First-principles data

ZnInGaO$_4$ (space group R3m), Ta$_{In}$, ordered model, q = +2, n$_{def}$ = 1×10²⁰ cm⁻³, without phonon-carrier scattering
functional: r²SCAN + T-matrix and Boltzmann transport
remark: this method missed its lab check on dopants that give free carriers; the defect's scattering is probably a little low; the real, disordered material conducts heat much less well
defect contribution to the mean phonon scattering rate at 2 THz: 39 ns⁻¹